First-principles data

interstitial H near the interface of amorphous HfO2 on monolayer WS2 (4.3 Å into the amorphous HfO2 from interface 1, bonded to 1 Hf + 1 O at charge +1, bonded to 2 Hf at charge -1) was studied in HSE06+D3(BJ) (remark: one site in one model; this method missed its lab check), where its A_iso(1H) of the atom with the highest spin population, q = 0 equals 998.2 MHz.